DFT results

compound; space group; case; functional; remark; defect formation energy at mid-gap [eV]
CaZrV2O8; I-4m2; Zr on V's site, site 2b at 0 0 0.5, in the growth that favours it most; r2SCAN with HSE06 band edges; -; 3.02
antiperovskite K3OI; -; F-for-O substitution, in the growth regime where the defect forms most readily; r2SCAN+rVV10 with HSE06 band edges; further charges may be stable; -0.30
Mg2SiO4; P-3m1; interstitial Mg, in the growth that favours it most; r2SCAN with HSE06 band edges; further charges may be stable; 0.59
trigonal sodium cadmium oxide Na14Cd2O9; P-3; antisite Cd on the Na sublattice, at (0.04, 0.36, 0.09), Wyckoff 6g, synthesis conditions most conducive to this defect; r2SCAN with HSE06 band edges; -; -0.29
orthorhombic CaMgSi (calcium magnesium silicide); Pnma; Ca self-interstitial, in the growth regime where the defect forms most readily; r2SCAN with HSE06 band edges; further charges may be stable; 3.10
rhombohedral scandium tungsten oxide Sc6WO12; R-3; Mn-for-Sc substitution, in the growth regime where the defect forms most readily; r2SCAN with HSE06 band edges; further charges may be stable; 0.35
cubic double perovskite barium magnesium tungstate; -; La-for-Ba substitution, in the growth regime where the defect forms most readily; r2SCAN with HSE06 band edges; further charges may be stable; -1.12
hexagonal La3CuGeSe7; P63; Gd-for-La substitution, in the growth regime where the defect forms most readily; r2SCAN+rVV10 with HSE06 band edges; -; 0.08
rhombohedral lead tin telluride PbSnTe2; R3m; antisite Pb on the Sn sublattice, in the growth regime where the defect forms most readily; r2SCAN+rVV10 with HSE06 band edges; further charges may be stable; 0.01
tetragonal WOF4 (tungsten oxytetrafluoride); I4; Ta-for-W substitution, in the growth regime where the defect forms most readily; r2SCAN+rVV10 with HSE06 band edges; further charges may be stable; 1.98
monoclinic calcium aluminum nitride Ca3AlN3; P21/c; antisite Ca on the Al sublattice, in the growth regime where the defect forms most readily; r2SCAN with HSE06 band edges; -; 1.72
rhombohedral Sr3WO6 (tristrontium tungstate); R-3; vanadium-for-W substitution, 3a site (0, 0, 0), most favorable growth conditions for the defect; r2SCAN with HSE06 band edges; further charges may be stable; 1.76